DFT results

At the PET-OMAD-S (machine-learned potential) level, GeSc$_2$Se$_3$S (Imm2, No. 44) shows a maximum zone-centre vibrational frequency of the computational cell of 286.9 cm^-1 and an excess enthalpy over a mechanical mixture of I$\bar{4}$m2 GeSc$_2$Se$_4$ and I$\bar{4}$m2 GeSc$_2$S$_4$ of 5.378 meV atom⁻¹.

At the r2SCAN meta-GGA level, Mg$_\text{Zn}$ (site 3 of 3) in ordered ZnGe$_{0.25}$Si$_{0.75}$N$_2$ (P$\bar{4}$, No. 81) (1 out of 8) shows a lattice parameter along the a axis of 4.482 Å, a unit cell dimension c of 8.405 Å, a mean dopant-site bond length (CN = 4) of 2.049 Å and a volume change per atom of 0.380 %.

According to DFT-LDA, the (11$\bar{2}$0) surface of KTiPBr (R3m, No. 160) (3.8 Å thick) has an E$_{vac}$ − E$_{CBM}$ of 3.08 eV.

At the DFT (PBE) level, the (100) surface of IrPtGe$_2$ (Pmn2$_1$, No. 31) (9.1 Å thick) shows an electronic DOS in a window of about ±0.2 eV centered on the Fermi energy of 0.490 states/eV per atom.

At the DFT (PBE) level, AgInTeSe (Pmm2, No. 25) shows a VRH shear modulus G of 13.33 GPa, a modulus of elasticity (Hill average) of 36.06 GPa, an excess enthalpy over a mechanical mixture of P$\bar{4}$m2 AgInTe$_2$ and P$\bar{4}$m2 AgInSe$_2$ of 10.57 meV atom⁻¹, a ν$_H$ of 0.352, a v$_L$ (polycrystal) of 3.251 km/s and a transverse elastic wave velocity in the polycrystal of 1.552 km/s.

According to EAM (force field), the (010) surface of ordered W$_{0.5}$Mo$_{0.5}$ (Cmmm, No. 65) (13.5 Å thick) has a specific surface energy of 2.38 J/m².

At the WC level, Pd$_2$HgTe$_3$ (P$\bar{3}$m1, No. 164) shows an electronic DOS in a window of about ±0.4 eV centered on the Fermi energy of 0.320 states/eV per atom.

At the DFT (PBE) level, the (10$\bar{1}$0) surface of CoAl (R$\bar{3}$m, No. 166) (4.6 Å thick) shows a WF of 4.04 eV.

According to DFT (PBE), BeNi$_3$Al$_2$ (Cmmm, No. 65) has a mean atomic volume of 11.1 A^3/atom.

According to DFT (PBEsol), the (100) surface of PtPb$_4$ (P4/nbm, No. 125) (6.7 Å thick) has a specific surface energy of 0.39 J/m².

According to DFT (PBE), hexagonal Li$_3$P (P6$_3$/mmc, No. 194) has a lattice parameter along the a axis of 4.226 Å and a unit cell dimension c of 7.549 Å. Measurements on Li3P (P63/mmc) find a = 4.273, c = 7.594 Å (Na3As type).

At the DFT (PBE) level, cubic spinel CdIn$_2$O$_4$ shows a lattice parameter along the a axis of 9.332 Å, a calculated density of 6.638 g/cm^3, an average nearest-neighbor distance of 2.219 Å and a mean nearest-neighbour (NN) distance of cadmium for a coordination number of 4 of 2.234 Å. Experiment gives CdIn2O4 (Fd-3m) a = 9.167 Å (spinel) and a density of 6.92 g/cm³ (spinel, powder).

At the DFT (PBEsol) level, the (11$\bar{2}$0) surface of ordered Ga$_{0.5}$Al$_{0.5}$P (R3m, No. 160) (7.7 Å thick) shows an E$_{vac}$ − E$_{VBM}$ of 5.58 eV.

At the DFT (PBEsol) level, ordered Cs$_{0.5}$Rb$_{2.5}$AuGe$_4$ (Pmm2, No. 25) shows a formation energy from the elements of -0.26 eV atom⁻¹.

At the PBE0@PBE level, ordered Zn$_{0.75}$Cd$_{0.25}$Te (P6$_3$mc, No. 186) shows a calculated E$_{gap}$ of 2.71 eV.

According to DFT (PBEsol), Cu$_\text{Pt}$ in pyrite-type PtSb$_2$ (1 out of 8) has an electronic DOS in a window of about ±0.4 eV centered on the Fermi energy of 0.258 states/eV per atom.